First-principles data

Zr4NbN5 (I4/mmm) by r2SCAN -> formation enthalpy -1.77 eV per atom
BaO3Ti (P-1, #2) by HSEsol -> formation enthalpy -3.25 eV per atom [measured: BaO3Ti (P4mm): formation enthalpy -394.8 kcal/mol]
MgAuScO3 (R3m) by HSEsol -> formation enthalpy -2.52 eV per atom
Al3As5BeSi (P2, #3) by HSE06 -> formation enthalpy -0.45 eV per atom
Cd2Pd5Y (I4/mmm, #139) by r2SCAN -> formation enthalpy -0.64 eV per atom
As22SbSi24TeV24 (P4mm, #99) by r2SCAN -> formation enthalpy -0.44 eV per atom
β-O3Te by r²SCANh -> formation enthalpy -0.92 eV per atom [measured: formation enthalpy -352 kJ/mol, or -0.911 eV/atom]
AlAu (C2/m, #12) by r2SCAN -> formation enthalpy -0.35 eV per atom [measured: AlAu (phase not stated): formation enthalpy -18.5 kcal/mol, or -0.401 eV/atom (298 K)]
ordered In1.5Al0.5O3 (Pnma, #62) by r2SCAN -> formation enthalpy -2.14 eV per atom
O4SiZn2 (R-3, #148) by r2SCAN -> formation enthalpy -2.26 eV per atom [measured: formation enthalpy -1636.7 kJ/mol (298 K)]
Hf3Nb2Si3 (P63/mcm, #193) by r2SCAN -> formation enthalpy -0.82 eV per atom
AlLiMg4O10V4 (P-1, #2) by r²SCAN+U -> formation enthalpy -2.65 eV per atom